Computed values

At the LDA level, B2 WMo (space group Pm-3m, no. 221) (1:1 superlattice) shows a DOS within ~0.4 eV of E_F of 0.545 states/eV per atom, a Hill-averaged shear modulus G_H of 146.2 GPa, a modulus of elasticity (Hill average) of 379.9 GPa, a Voigt-Reuss-Hill Poisson ratio ν_VRH of 0.299, a v_L (polycrystal) of 5.769 km/s and a v_t (polycrystal) of 3.089 km/s. At the optB86b-vdW level, tetragonal Pd2CaGeSi (space group P4/nmm, no. 129) shows a DOS within ~0.4 eV of E_F of 0.489 states/eV per atom.